{"formula": "Si–N bond cleavage by F⁻ in the silicon nitride cluster model SiF3-NHSiH3 in aqueous solution", "case": "6 additional explicit water molecules, 1 M etchant, associative mechanism", "xc": "ωB97M-V/SMD//B3LYP-D4", "remark": "this method missed its lab check; the change with temperature is unreliable; another path, with a much lower barrier, may be taken instead; ωB97M-V's Si-N barriers are far below those from measured etch rates", "maximum Gibbs energy rise from the reactants or any minimum to a later transition state at 80 °C [kJ mol⁻¹]": 37.6, "log10 of the Eyring rate constant per bond (s⁻¹) at 80 °C and 1 M etchant": 7.3}
{"formula": "gaseous BiBr2", "case": "name: bismuth dibromide", "xc": "binary-encounter-Bethe (BEB) theory on G0W0 levels//ωB97X-D3(BJ)", "remark": "not checked against measurements", "electron energy E_max at peak ionization cross section [eV]": 55}
{"formula": "a free-standing (011) film of 8 cation layers cut from polar orthorhombic (Pca21) ZrO2", "case": "polar axis c, 1×2 cell, with 3 × (F⁻ added on the positive face and O replaced by F on the negative face) per 76 Å² cell", "xc": "r2SCAN+rVV10", "remark": "not checked against measurements; includes the effect of the field from its faces' net charge; the bare film is only metastable; it may have no barrier to the lower form; only metastable", "surface charge-pair formation energy E_f with respect to the clean film (per pair, HF in, H2O out, favorable if negative) [eV]": -3.405}
{"formula": "bond cleavage in N2O* yielding NO* and N* on the (111) facet of Rh after preadsorption of 1.9 C5H4Et per nm²", "case": "supercell area of 1.57 nm²", "xc": "harmonic transition-state theory on rev-vdW-DF2", "remark": "this method missed its lab check on clean surfaces' barriers", "log₁₀ of the forward rate constant k_f (s⁻¹) at 200 °C": 8.1, "log₁₀ of the forward rate constant k_f (s⁻¹) at 300 °C": 9.0, "log₁₀ of the forward rate constant k_f (s⁻¹) at 400 °C": 9.6, "log10 of the backward rate constant in site⁻¹ s⁻¹ at 300 °C and unit coverages": -5.8, "log10 γ (reaction probability per gas-phase collision with the surface, no blocking by the layer, 300 °C)": -0.2}
{"formula": "regular C-O bond adjacent to the SiO2/4H-SiC(1-100) interface", "case": "0.4 Å into the amorphous SiO2 from interface 1, total charge 0, reaction: C-O + H2O → C-OH + H-O", "xc": "r2SCAN + harmonic transition-state theory", "remark": "one path at one site in one model; may include a change elsewhere in the stack; the products have a lower arrangement; only H's modes are counted, with one too many at the saddle; no tunnelling; not checked against measurements", "factor by which the reverse reaction is faster with hydrogen than with deuterium at 125 °C": 1.2, "factor by which the reverse reaction is faster with hydrogen than with deuterium at 400 °C": 1.1}
{"formula": "In-Ga-O in the amorphous phase (In:Ga at. ratio 1:5)", "case": "Ga atom (bonded to 5 O; 3.86 Å from the defect) at an O vacancy holding two H (charge 0; as two H on metals; the missing O was bonded to 3 Ga; nearest metals Ga at 1.9 Å, Ga at 1.9 Å, Ga at 2.1 Å, Ga at 3.1 Å and Ga at 3.6 Å)", "xc": "r2SCAN", "remark": "not checked against measurements; a learned potential made the glass; with the core hole its sign may differ", "initial-state Ga 1s binding energy relative to the average for gallium in the defect-free film [eV]": -0.20, "Ga 1s BE shift (initial state only, same atom, defective minus pristine) [eV]": 0.07}
{"formula": "monoclinic HfO2", "case": "Ta–H defect pair (Ta_Hf–H_i), charge +1, spin 1/2, about C1 symmetry, nucleus: Ta with 7 O at 2.06 to 2.19 Å and 1 H at 2.35 Å, part of the defect and with the most spin", "xc": "PBEsol on HSE06 geometries", "remark": "transition-metal guests' couplings missed their lab check; this charge is never the stable one; the orbital term is left out, and may be large; the isotropic part lacks core polarization", "axial component b of the ¹⁸¹Ta hyperfine tensor (A∥ = A_iso + 2b) [MHz]": -60.4}
{"formula": "O6Pb2TiZr", "sg": "R3m", "case": "substitutional Mn impurity at the Zr site", "xc": "HSE06", "d_min(Mn–O), q = +3 [Å]": 1.81, "displacement of Mn from the lattice site in charge state +3 [Å]": 0.27, "d_min(Mn–O), q = 0 [Å]": 1.83, "displacement of Mn from the lattice site in charge state 0 [Å]": 0.21, "d_min(Mn–O), q = -1 [Å]": 1.89, "displacement of Mn from the lattice site in charge state -1 [Å]": 0.19}
{"formula": "amorphous 1:4:1 indium-gallium-zinc oxide", "case": "O atom (bonded to 1 In, 2 Ga and 1 Zn; 2.41 Å from the defect) at an O vacancy holding one H (charge +1; as H on metal; the missing O was bonded to 1 In, 1 Ga and 1 Zn; nearest metals Ga at 2.1 Å, Zn at 2.1 Å, In at 2.7 Å, Ga at 2.7 Å and Zn at 3.1 Å)", "xc": "LAK on r2SCAN geometries", "remark": "such values missed their lab check; a learned potential made the glass", "¹⁷O quadrupole coupling constant (C_Q) [MHz]": -1.42}
{"formula": "atomic Cl adsorbed on the Al/Cu-terminated (001) surface of η2-CuAl (axis setting b < c < a)", "case": "supercell area of 1.23 nm²", "xc": "RPBE//rev-vdW-DF2", "remark": "not checked against measurements; the surface itself rearranges", "average formation energy per adsorbate at a coverage of 8.1 nm⁻², relative to gas-phase Cl2 [eV]": -1.88, "average formation energy per adsorbate at a coverage of 9.7 nm⁻², relative to gas-phase Cl2 [eV]": -1.69}
{"formula": "amorphous Ga2O3", "case": "O atom (bonded to 3 Ga; 3.08 Å from the defect) at interstitial H (charge -1; as a hydroxyl; nearest metals Ga at 2.3 Å, Ga at 2.3 Å, Ga at 2.4 Å, Ga at 2.5 Å and Ga at 2.9 Å)", "xc": "HSE06 on r2SCAN geometries", "remark": "such values missed their lab check; a learned potential made the glass; metals trap two of the electrons; includes a lasting rearrangement of the glass", "¹⁷O quadrupole coupling constant (C_Q) [MHz]": 5.88}
{"formula": "acid hydrolysis of the Zn–Te bond in the ZnTe cluster model Zn(OH)(H2O)2-TeH by aqueous H3O⁺", "case": "with 3 extra water molecules treated explicitly, 1 mol L⁻¹ etchant, via hydrolysis", "xc": "ωB97M-V/SMD//B3LYP-D4", "remark": "this method missed its lab check; the metal has fewer neighbors than in many solids, so may react far more easily than its film; the metal may hold too few waters; ωB97M-V's barriers on metals are below measured ones", "maximum Gibbs energy rise from the reactants or any minimum to a later transition state at 25 °C [kJ mol⁻¹]": 40.4, "log10 of the Eyring rate constant per bond (s⁻¹) at 25 °C and 1 M etchant": 5.7}
{"formula": "Si4O5N2 on (001)-oriented Si", "case": "O atom (bonded to 2 Si at 1.60 to 1.61 Å with an angle of 164°; 3.5 Å from the defect's centre; 0.6 Å into the amorphous Si4O5N2 from the interface) at a Si dangling bond (backed by three Si, a model of the Pb1 centre) with added SH (charge 0; 0.4 Å into the Si from the interface) in a stack", "xc": "HSE06", "remark": "one small model of the interface", "net charge on O from ground-state IAO population analysis [e]": -0.90}
{"formula": "clean p(2×2)-reconstructed Ge(100) surface with asymmetric dimers", "case": "band of the rock of CH3 bonded to N (mixed with the antisymmetric deformation of CH3 bonded to N; the highest in wavenumber of 3 such; 4 modes per cell) at the reacting site after the step Hf(NMe2)4 → Hf(NMe2)3* + NMe2*, 1.3 nm² surface cell", "xc": "r2SCAN+rVV10", "remark": "the product may have lower forms", "band composition (share of the assigned motion) [%]": 69}
{"formula": "uncoated NiAl(110) substrate", "case": "ordered monolayer of the thiol C11H25NS (R-SH → RS* + ½ H2, R = 11-aminoundecyl), grafting density 4.33 molecules/nm², 1 per simulation cell", "xc": "optB88-vdW on rev-vdW-DF2 geometries", "remark": "not checked against measurements", "grafting energy per molecule from the vapour onto the ungrafted surface (favourable when negative) [eV]": -2.41}
{"formula": "fluorinated rutile GeO2(110), with 5.6 terminal F and 5.6 bridging F per nm²", "case": "recoil ejection of O from the surface, O atom 1.85 Å below the topmost atom, with 3 O-Ge bonds to the surface, recoil along the outward surface normal, 1.07 nm² cell, 0 K", "xc": "r2SCAN+rVV10 on r2SCAN geometries", "remark": "not checked against measurements", "frozen-geometry removal energy E_rem of neutral O [eV]": 7.95}
{"formula": "wurtzite GaN", "sg": "P63mc", "case": "Li on Ga's site next to a vacancy of N, charge 0, spin 1/2, about Cs symmetry, nucleus: Li with 3 N at 1.95 to 1.96 Å, part of the defect, 3.51 Å from the atom with the most spin", "xc": "PBEsol on HSE06 geometries", "remark": "this charge is never the stable one", "⁷Li isotropic hyperfine coupling constant [MHz]": -0.57, "anisotropic ⁷Li hyperfine constant b (A∥ = a + 2b) [MHz]": 1.07, "e²qQ/h for ⁷Li [MHz]": -0.41, "site spin magnetisation (Voronoi-cell integration) [electrons]": 0.052}
{"formula": "interstitial H in amorphous In-Ga-Zn-O with an In:Ga:Zn atomic ratio of 1:1:2", "case": "E_F at CBM, ½H2 as reference state, 162-atom structure no. 1", "xc": "HSE06 (relaxed in HSE06)", "remark": "a learned potential made the glass; the activation energy is too high, to judge by measurements", "ΔE_f(min) + ΔE_m(long-range) for charge state +1 [eV]": 0.30}
{"formula": "SiHCl3 adsorbed on Si-terminated MnP-type RhSi(011) (axes b < a < c) precovered with 3.8 PF3 per nm²", "case": "supercell area of 1.58 nm²", "xc": "rev-vdW-DF2", "remark": "this method missed its lab check on clean surfaces", "adsorption energy E_ads (negative = bound) [eV]": -0.39}
{"formula": "decomposition of chemisorbed or physisorbed SiCl2I to surface-bound SiClI and Cl on Si/Ti-terminated Ti5Si3(0001)", "xc": "rev-vdW-DF2", "remark": "the program warned about an electronic state; the barrier may be too low, as DFT didn't follow the whole path", "silicon-chlorine distance in the activated complex (bond being broken) [Å]": 3.15, "imaginary frequency of the transition state (magnitude, rigid slab) [cm⁻¹]": 22, "net Bader charge of the adsorbate at the transition state [e]": -1.39, "ZPE correction to E_a,fwd [eV]": -0.02}
{"formula": "amorphous HfO2 between TaN(001) electrodes with 4.8 more O per nm²", "case": "Ta atom (bonded to 2 O at 2.01 to 2.02 Å and 4 N at 2.11 to 2.38 Å; bonded to the added O; in the electrode's outer plane) at interstitial O (1.9 Å into the amorphous HfO2 from the electrode's outer plane) in a stack", "xc": "r2SCAN ΔSCF", "remark": "atoms' shifts narrowly missed their lab check; one small model of the interface; the stack has a lower, rebuilt form; includes a wider rearrangement of the stack", "ΔE_B(Ta 4f) relative to TaF5 vapor (solid referred to the Fermi level, vapor to the vacuum level) [eV]": -11.53, "Ta 4f XPS peak shift on the binding-energy scale, measured from the mean position inside the defect-free electrode [eV]": 0.33}
{"formula": "clean Cu(110)", "case": "ordered monolayer of the carboxylic acid C7H6O2 (R-COOH → RCOO* + ½ H2, R = phenyl), grafting density 3.19 molecules/nm², 2 per simulation cell", "xc": "optB88-vdW on rev-vdW-DF2 geometries", "remark": "not checked against measurements; noisy by about 0.05 eV", "work function of the bare surface [eV]": 4.76}
{"formula": "CdTe", "case": "substitutional Ru impurity at the Cd site, net magnetization 0 μB (q = +2), 1 μB (q = +1)", "xc": "r2SCAN", "remark": "this method missed its lab check", "(2+/+) thermodynamic transition level above the valence band edge [eV]": 0.15, "(2+/+) thermodynamic transition level below the conduction band edge [eV]": 1.02}
{"formula": "AlN", "case": "substitutional Re impurity at the Al site, net magnetization 1 μB (q = +3), 2 μB (q = +2)", "xc": "HISS + one-dimensional multiphonon theory with HSE06 coupling", "remark": "other routes probably dominate; the repulsion is overstated; such values missed their lab check badly, and real capture can be far faster", "hole capture cross-section σ_p at 300 K via direct multiphonon emission, defect charge q = +2 before capture [cm²]": 2.9e-24}